Crystal & Symmetry & Method & Calculated energy gap [eV] \\
\hline
CuSSbSi & R3m, No. 160 & B3PW91 & 1.4 \\